Computed values

We ran DD-RSH-CAM on Zr at the Al position in yttrium aluminum garnet (Y3Al5O12) (on the 16a site with 6 O neighbours at a mean 1.92 Å) (remark: a lower state may be missing; a charge may not be stable; this method missed its lab check on levels) and found that its ZPL energy for hole capture by the 0 charge state is 7.13 eV, its Franck-Condon shift dFC for capture of a hole by a center of charge 0 is 1.31 eV, its mean phonon energy Eph for capture of a hole by the 0 charge state is 65 meV, its lower bound on the electron–phonon coupling strength (Huang–Rhys S) for hole capture at defect charge 0 is 20.3, its classical hole capture barrier from the configuration coordinate diagram (initial charge 0) is 6.44 eV and its emission peak energy for radiative hole capture in charge state 0 is 5.81 eV.